Relaxed structures from a DFT study of interstitial C at the Frank partial of interstitial type in C (Fd-3m)

They can include metastable forms and reference structures, such as a clean host or a free molecule. Learned potentials proposed many of the starting structures, and made any amorphous part.

The defect in the dipole's cell (C625), relaxed in r2SCAN:
625
Lattice="13.1884 -13.3421 0.0001 13.2961 13.3421 0.0001 0 0 10.0687" pbc="T T T"
C 16.698 -6.639 0.016
C 12.281 -6.466 0.006
C 18.181 -6.273 0.03
C 9.329 -6.071 0.006
C 13.755 -5.969 0.016
C 18.206 -4.726 0.034
C 9.312 -4.505 0.028
C 13.763 -4.431 0.038
C 19.696 -4.386 0.009
C 15.25 -3.974 0.047
C 10.79 -3.917 0.043
C 15.312 3.932 0.044
C 12.334 4.427 0.046
C 16.791 4.529 0.031
C 12.345 5.968 0.02
C 16.775 6.091 0.006
C 7.925 6.245 0.037
C 13.821 6.473 0.007
C 9.405 6.625 0.021
C 15.265 -2.416 0.069
C 10.781 -2.347 0.074
C 16.744 -1.981 0.078
C 7.781 -1.943 0.083
C 12.287 -1.819 0.077
C 12.297 -0.25 0.104
C 16.68 -0.348 0.117
C 13.796 0.257 0.099
C 13.812 1.827 0.079
C 9.318 1.922 0.121
C 18.323 2 0.09
C 10.818 2.39 0.091
C 15.319 2.361 0.072
C 6.37 2.74 0.086
C 10.84 3.955 0.061
C 6.424 4.318 0.063
C 7.899 4.685 0.059
C 18.1 -0.057 0.181
C 9.326 0.305 0.186
C 7.852 -0.165 0.292
C 5.332 -0.902 1.009
C 3.878 -0.723 1.075
C 22.237 -0.705 1.121
C 3.869 0.713 1.097
C 22.235 0.734 1.104
C 20.785 0.93 1.091
C 2.534 1.258 1.147
C 13 -12.577 1.165
C 15.85 -10.586 1.206
C 11.588 -10.529 1.201
C 13.009 -10.009 1.21
C 8.636 -8.693 1.233
C 13.013 -8.496 1.236
C 10.092 -8.066 1.24
C 14.472 -8.018 1.246
C 7.135 -6.3 1.249
C 7.115 -4.746 1.249
C 4.12 -3.134 1.194
C 21.954 -3.111 1.218
C 23.447 -2.752 1.205
C 5.55 -2.389 1.185
C 19.049 -2.294 1.226
C 23.574 -1.252 1.156
C 18.824 -0.864 1.17
C 24.916 1.277 1.164
C 20.553 2.411 1.218
C 4.157 3.112 1.222
C 21.986 3.151 1.212
C 18.973 6.323 1.25
C 11.631 8.019 1.246
C 16.014 8.083 1.234
C 13.091 8.502 1.234
C 17.472 8.712 1.223
C 13.098 10.016 1.207
C 14.52 10.539 1.194
C 14.492 12.074 1.156
C 13.111 12.585 1.165
C 17.394 -8.731 1.254
C 18.913 -6.861 1.296
C 10.072 -6.535 1.26
C 14.488 -6.5 1.269
C 15.968 -6.074 1.28
C 11.542 -5.964 1.271
C 20.416 -4.956 1.279
C 15.987 -4.534 1.299
C 11.537 -4.418 1.295
C 17.469 -4.141 1.304
C 8.566 -4.035 1.291
C 13.028 -3.898 1.304
C 17.51 -2.587 1.311
C 8.534 -2.418 1.33
C 13.036 -2.341 1.33
C 10.034 -1.832 1.343
C 14.545 -1.845 1.338
C 16.068 1.851 1.334
C 13.068 2.349 1.335
C 17.567 2.459 1.337
C 13.075 3.905 1.309
C 8.619 4.09 1.329
C 17.535 4.067 1.296
C 14.567 4.431 1.297
C 10.107 4.51 1.313
C 18.992 4.771 1.258
C 5.698 4.93 1.299
C 14.562 5.978 1.271
C 10.13 6.06 1.287
C 11.613 6.496 1.272
C 16.032 6.554 1.259
C 7.199 6.841 1.294
C 8.715 8.725 1.251
C 14.543 -0.266 1.367
C 10.06 -0.235 1.407
C 11.555 0.276 1.374
C 16.034 0.25 1.38
C 11.561 1.849 1.351
C 7.086 2.093 1.417
C 8.583 2.499 1.369
C 7.121 0.434 1.663
C 19.2 -0.164 2.184
C 5.733 -0.068 2.157
C 4.638 1.046 2.344
C 13.675 -12.065 2.427
C 3.356 -2.728 2.438
C 3.251 -1.242 2.366
C 21.518 -1.027 2.399
C 1.862 -0.753 2.402
C 24.259 -0.748 2.419
C 20.526 0.154 2.377
C 1.857 0.756 2.409
C 24.26 0.763 2.414
C 22.878 1.257 2.396
C 12.439 12.073 2.428
C 13.714 -10.527 2.463
C 10.87 -10.03 2.467
C 15.156 -10.048 2.471
C 10.84 -8.526 2.492
C 15.193 -8.55 2.499
C 16.675 -8.157 2.515
C 12.288 -7.986 2.501
C 7.869 -6.735 2.508
C 16.702 -6.632 2.535
C 12.285 -6.46 2.524
C 9.33 -6.069 2.523
C 13.762 -5.96 2.533
C 9.312 -4.504 2.545
C 6.38 -4.316 2.495
C 6.322 -2.76 2.48
C 19.75 -2.762 2.532
C 21.25 -2.507 2.471
C 4.864 2.517 2.475
C 22.757 2.744 2.456
C 19.785 2.8 2.515
C 19.729 4.347 2.512
C 21.189 5.072 2.5
C 12.345 5.968 2.537
C 16.774 6.094 2.524
C 13.821 6.473 2.524
C 9.405 6.627 2.539
C 18.239 6.76 2.507
C 13.819 7.998 2.499
C 9.432 8.156 2.514
C 18.215 8.294 2.49
C 15.268 8.542 2.487
C 10.914 8.553 2.499
C 15.241 10.045 2.458
C 10.952 10.053 2.471
C 12.395 10.534 2.461
C 18.186 -6.261 2.553
C 18.21 -4.702 2.56
C 13.774 -4.417 2.556
C 19.691 -4.335 2.554
C 10.791 -3.916 2.56
C 15.274 -3.95 2.565
C 15.305 -2.373 2.588
C 10.782 -2.346 2.591
C 7.781 -1.943 2.6
C 16.835 -1.903 2.6
C 12.29 -1.817 2.594
C 12.3 -0.249 2.622
C 13.803 0.26 2.618
C 13.815 1.829 2.597
C 9.318 1.922 2.638
C 10.819 2.39 2.608
C 15.321 2.365 2.591
C 6.37 2.741 2.604
C 15.312 3.935 2.562
C 10.84 3.956 2.578
C 6.424 4.32 2.581
C 12.334 4.428 2.563
C 16.789 4.536 2.552
C 7.899 4.687 2.577
C 7.924 6.249 2.556
C 16.81 -0.228 2.671
C 9.326 0.306 2.703
C 18.298 2.059 2.655
C 7.851 -0.165 2.809
C 18.23 0.496 2.883
C 5.332 -0.902 3.526
C 3.878 -0.722 3.593
C 3.868 0.713 3.614
C 20.866 0.952 3.614
C 13.004 -12.576 3.686
C 15.85 -10.585 3.723
C 11.592 -10.526 3.72
C 13.012 -10.006 3.728
C 4.12 -3.133 3.711
C 21.951 -3.107 3.737
C 23.451 -2.752 3.726
C 5.55 -2.389 3.702
C 23.598 -1.254 3.687
C 22.281 -0.699 3.658
C 22.294 0.745 3.656
C 2.534 1.259 3.665
C 24.923 1.279 3.687
C 20.579 2.426 3.735
C 4.157 3.113 3.739
C 21.997 3.159 3.731
C 17.471 8.712 3.74
C 13.099 10.017 3.725
C 14.52 10.539 3.711
C 14.493 12.074 3.675
C 13.113 12.585 3.684
C 8.641 -8.689 3.751
C 17.395 -8.729 3.771
C 13.017 -8.492 3.753
C 10.095 -8.063 3.757
C 14.477 -8.012 3.763
C 18.913 -6.856 3.814
C 10.074 -6.533 3.777
C 14.495 -6.489 3.786
C 7.135 -6.299 3.767
C 15.98 -6.057 3.797
C 11.545 -5.962 3.788
C 20.412 -4.937 3.802
C 7.116 -4.745 3.766
C 16.005 -4.503 3.817
C 11.539 -4.415 3.811
C 17.496 -4.087 3.825
C 8.566 -4.034 3.808
C 13.033 -3.893 3.82
C 8.534 -2.418 3.847
C 13.041 -2.337 3.844
C 13.075 3.906 3.827
C 8.619 4.091 3.846
C 17.527 4.086 3.831
C 14.566 4.433 3.816
C 10.107 4.511 3.83
C 18.991 4.779 3.78
C 5.698 4.933 3.817
C 14.561 5.979 3.789
C 10.13 6.061 3.804
C 18.972 6.327 3.769
C 11.613 6.497 3.79
C 16.031 6.556 3.778
C 7.197 6.85 3.812
C 11.631 8.019 3.764
C 16.013 8.084 3.752
C 13.091 8.503 3.752
C 8.714 8.731 3.768
C 17.539 -2.476 3.854
C 19.025 -2.068 3.886
C 10.034 -1.832 3.86
C 14.556 -1.835 3.853
C 14.555 -0.26 3.882
C 10.06 -0.234 3.923
C 11.556 0.276 3.89
C 16.051 0.266 3.91
C 11.561 1.849 3.868
C 16.064 1.87 3.869
C 7.086 2.094 3.934
C 13.068 2.35 3.852
C 8.583 2.499 3.886
C 17.551 2.512 3.884
C 7.121 0.434 4.18
C 19.012 -0.346 4.257
C 5.733 -0.067 4.674
C 20.405 0.109 4.734
C 13.677 -12.064 4.947
C 3.251 -1.242 4.884
C 21.486 -1.033 4.89
C 1.862 -0.753 4.92
C 24.268 -0.748 4.945
C 1.858 0.756 4.928
C 24.269 0.764 4.944
C 4.638 1.046 4.861
C 22.892 1.26 4.925
C 13.715 -10.526 4.981
C 10.873 -10.028 4.986
C 15.157 -10.047 4.988
C 10.842 -8.525 5.01
C 15.194 -8.547 5.016
C 16.676 -8.154 5.031
C 12.289 -7.985 5.018
C 7.869 -6.736 5.025
C 12.286 -6.46 5.04
C 9.33 -6.069 5.04
C 13.763 -5.959 5.05
C 6.38 -4.316 5.012
C 6.322 -2.759 4.997
C 3.356 -2.728 4.956
C 21.247 -2.507 4.989
C 4.864 2.517 4.992
C 22.763 2.747 4.977
C 19.791 2.791 5.022
C 19.729 4.344 5.026
C 21.19 5.071 5.016
C 16.772 6.098 5.047
C 13.82 6.473 5.042
C 18.238 6.762 5.026
C 13.819 7.998 5.016
C 9.432 8.157 5.031
C 18.215 8.295 5.008
C 15.268 8.543 5.005
C 10.914 8.553 5.017
C 15.241 10.045 4.976
C 10.953 10.052 4.99
C 12.397 10.534 4.98
C 12.444 12.072 4.952
C 16.704 -6.626 5.051
C 18.187 -6.254 5.068
C 18.212 -4.686 5.077
C 9.312 -4.504 5.062
C 13.774 -4.417 5.072
C 19.686 -4.319 5.074
C 10.792 -3.915 5.076
C 15.27 -3.948 5.082
C 19.74 -2.729 5.085
C 15.292 -2.379 5.108
C 10.782 -2.346 5.106
C 7.78 -1.943 5.117
C 16.794 -1.908 5.13
C 12.291 -1.816 5.109
C 12.3 -0.249 5.137
C 13.805 0.261 5.134
C 13.813 1.83 5.116
C 18.319 2.001 5.142
C 10.818 2.39 5.125
C 15.316 2.368 5.114
C 6.37 2.741 5.12
C 15.309 3.939 5.085
C 10.84 3.956 5.095
C 6.424 4.32 5.097
C 12.334 4.428 5.08
C 16.786 4.545 5.077
C 7.898 4.688 5.093
C 12.344 5.968 5.054
C 7.923 6.252 5.072
C 9.404 6.628 5.056
C 16.78 -0.284 5.209
C 9.326 0.305 5.22
C 9.318 1.922 5.155
C 7.851 -0.165 5.326
C 18.249 0.209 5.36
C 5.332 -0.902 6.044
C 3.878 -0.722 6.11
C 3.869 0.713 6.132
C 22.241 0.735 6.143
C 20.787 0.92 6.078
C 13.005 -12.576 6.207
C 15.85 -10.585 6.24
C 11.591 -10.527 6.239
C 13.011 -10.007 6.246
C 4.121 -3.133 6.229
C 23.447 -2.752 6.243
C 5.55 -2.389 6.22
C 23.579 -1.252 6.197
C 22.245 -0.703 6.158
C 2.535 1.259 6.183
C 24.923 1.278 6.209
C 20.562 2.409 6.242
C 21.991 3.151 6.246
C 13.099 10.016 6.243
C 14.521 10.539 6.229
C 14.494 12.074 6.194
C 13.114 12.585 6.205
C 8.637 -8.693 6.267
C 17.395 -8.729 6.287
C 13.016 -8.493 6.27
C 10.093 -8.065 6.274
C 14.476 -8.013 6.28
C 18.912 -6.856 6.328
C 10.073 -6.535 6.294
C 14.493 -6.491 6.302
C 7.135 -6.3 6.283
C 15.977 -6.06 6.313
C 11.543 -5.964 6.305
C 20.411 -4.938 6.318
C 7.115 -4.746 6.283
C 15.999 -4.509 6.333
C 11.537 -4.417 6.328
C 17.488 -4.094 6.343
C 8.566 -4.034 6.325
C 13.029 -3.896 6.337
C 21.95 -3.11 6.254
C 4.157 3.113 6.256
C 13.074 3.906 6.345
C 17.535 4.066 6.337
C 14.565 4.433 6.335
C 10.107 4.51 6.347
C 18.991 4.771 6.294
C 5.698 4.932 6.332
C 14.56 5.979 6.308
C 10.13 6.06 6.32
C 18.972 6.324 6.286
C 11.613 6.496 6.307
C 16.03 6.559 6.297
C 7.197 6.848 6.326
C 11.631 8.019 6.281
C 16.013 8.085 6.271
C 13.092 8.502 6.269
C 8.713 8.729 6.284
C 17.471 8.713 6.258
C 17.523 -2.497 6.375
C 8.534 -2.418 6.364
C 13.035 -2.341 6.361
C 19.02 -2.095 6.417
C 10.034 -1.832 6.376
C 14.542 -1.843 6.371
C 14.542 -0.267 6.399
C 10.059 -0.235 6.439
C 16.036 0.245 6.429
C 11.553 0.275 6.406
C 11.559 1.849 6.385
C 16.066 1.85 6.381
C 13.066 2.35 6.37
C 8.583 2.498 6.403
C 17.567 2.453 6.382
C 8.619 4.09 6.362
C 7.086 2.093 6.451
C 18.977 -0.415 6.695
C 7.121 0.434 6.697
C 5.734 -0.068 7.192
C 20.368 0.079 7.217
C 3.252 -1.242 7.401
C 21.463 -1.041 7.398
C 1.863 -0.753 7.438
C 1.858 0.756 7.446
C 4.638 1.046 7.378
C 22.854 1.251 7.43
C 13.677 -12.065 7.465
C 13.714 -10.527 7.498
C 10.866 -10.033 7.503
C 15.156 -10.048 7.505
C 10.837 -8.529 7.526
C 15.192 -8.55 7.533
C 16.675 -8.158 7.548
C 12.286 -7.988 7.535
C 7.868 -6.738 7.542
C 6.38 -4.317 7.529
C 6.322 -2.76 7.515
C 3.356 -2.728 7.474
C 21.241 -2.519 7.505
C 24.25 -0.748 7.458
C 24.246 0.761 7.454
C 4.864 2.517 7.509
C 22.751 2.74 7.492
C 19.784 2.777 7.534
C 19.727 4.336 7.54
C 21.187 5.067 7.532
C 18.239 6.758 7.542
C 13.819 7.998 7.534
C 9.433 8.153 7.547
C 18.216 8.293 7.525
C 15.268 8.543 7.522
C 10.914 8.552 7.533
C 15.241 10.045 7.493
C 10.952 10.052 7.506
C 12.394 10.534 7.496
C 12.434 12.072 7.467
C 16.701 -6.632 7.567
C 12.283 -6.463 7.557
C 18.184 -6.263 7.583
C 9.329 -6.071 7.557
C 13.759 -5.963 7.566
C 18.208 -4.702 7.591
C 9.311 -4.506 7.579
C 13.768 -4.424 7.588
C 19.686 -4.34 7.587
C 15.261 -3.958 7.598
C 10.789 -3.917 7.593
C 19.733 -2.759 7.601
C 15.279 -2.393 7.624
C 10.78 -2.347 7.623
C 7.781 -1.943 7.634
C 16.778 -1.932 7.643
C 12.284 -1.819 7.626
C 13.789 0.255 7.648
C 13.81 1.826 7.631
C 18.321 1.969 7.645
C 10.818 2.39 7.642
C 15.319 2.359 7.628
C 6.37 2.74 7.637
C 15.311 3.932 7.598
C 10.839 3.956 7.612
C 6.424 4.318 7.613
C 12.333 4.427 7.597
C 16.79 4.53 7.587
C 7.899 4.684 7.608
C 12.344 5.968 7.571
C 16.774 6.092 7.56
C 7.925 6.244 7.586
C 13.82 6.474 7.56
C 9.405 6.625 7.571
C 12.293 -0.25 7.652
C 16.758 -0.306 7.715
C 9.326 0.305 7.737
C 9.317 1.922 7.672
C 7.851 -0.165 7.843
C 18.235 0.158 7.826
C 5.332 -0.902 8.561
C 3.878 -0.723 8.628
C 3.869 0.712 8.649
C 20.758 0.909 8.606
C 12.998 -12.577 8.72
C 4.121 -3.134 8.745
C 5.55 -2.389 8.737
C 23.565 -1.253 8.712
C 22.223 -0.71 8.675
C 22.216 0.727 8.659
C 2.535 1.258 8.699
C 24.912 1.277 8.719
C 14.52 10.539 8.746
C 14.491 12.074 8.71
C 13.11 12.585 8.719
C 15.85 -10.586 8.757
C 11.586 -10.529 8.754
C 13.008 -10.009 8.762
C 8.634 -8.696 8.783
C 17.394 -8.732 8.804
C 13.013 -8.496 8.787
C 10.09 -8.068 8.791
C 14.473 -8.017 8.797
C 18.912 -6.866 8.844
C 10.071 -6.537 8.811
C 14.489 -6.497 8.819
C 7.134 -6.302 8.8
C 15.972 -6.069 8.83
C 11.541 -5.966 8.822
C 20.415 -4.969 8.825
C 7.115 -4.747 8.8
C 15.991 -4.524 8.849
C 11.534 -4.42 8.845
C 8.566 -4.035 8.842
C 21.953 -3.118 8.769
C 23.445 -2.755 8.757
C 20.551 2.401 8.761
C 4.157 3.111 8.773
C 21.983 3.147 8.761
C 17.536 4.06 8.847
C 14.566 4.431 8.849
C 18.991 4.766 8.809
C 5.697 4.928 8.848
C 14.561 5.977 8.824
C 10.13 6.06 8.837
C 18.972 6.321 8.801
C 11.613 6.496 8.824
C 16.032 6.555 8.812
C 7.2 6.833 8.837
C 11.631 8.018 8.798
C 16.014 8.083 8.787
C 13.091 8.502 8.786
C 8.714 8.72 8.799
C 17.472 8.712 8.775
C 13.098 10.016 8.759
C 17.48 -4.117 8.855
C 13.024 -3.901 8.854
C 17.51 -2.533 8.879
C 8.534 -2.418 8.882
C 13.029 -2.346 8.878
C 19.022 -2.153 8.896
C 14.528 -1.854 8.885
C 10.033 -1.832 8.894
C 14.522 -0.273 8.905
C 15.997 0.225 8.927
C 11.553 0.275 8.924
C 11.559 1.849 8.902
C 16.061 1.84 8.895
C 13.066 2.349 8.886
C 17.568 2.437 8.892
C 8.583 2.498 8.92
C 13.074 3.905 8.861
C 8.619 4.09 8.88
C 10.107 4.51 8.864
C 10.059 -0.235 8.958
C 7.086 2.093 8.968
C 18.935 -0.467 9.133
C 7.122 0.434 9.214
C 5.734 -0.068 9.709
C 20.332 0.058 9.763
C 3.251 -1.242 9.918
C 21.443 -1.05 9.924
C 4.638 1.046 9.896
C 22.852 1.252 9.939
C 13.674 -12.066 9.979
C 13.713 -10.528 10.014
C 10.864 -10.034 10.019
C 15.155 -10.05 10.022
C 15.191 -8.552 10.05
C 10.836 -8.53 10.043
C 6.38 -4.317 10.046
C 6.322 -2.76 10.032
C 3.356 -2.728 9.99
C 21.242 -2.539 10.017
C 1.862 -0.753 9.954
C 24.249 -0.749 9.969
C 1.856 0.755 9.961
C 24.244 0.761 9.965
C 4.864 2.517 10.026
C 22.748 2.74 10.006
C 21.187 5.068 10.049
C 18.216 8.293 10.041
C 15.268 8.542 10.038
C 10.914 8.552 10.05
C 15.241 10.045 10.01
C 10.952 10.052 10.022
C 12.394 10.534 10.012
C 12.433 12.072 9.98
C 16.672 -8.162 10.065
C 12.284 -7.99 10.052
C 7.868 -6.738 10.059
C 19.749 -2.86 10.068
C 19.78 2.778 10.053
C 19.728 4.338 10.059
C 18.239 6.757 10.058
C 13.819 7.998 10.05
C 9.434 8.153 10.065
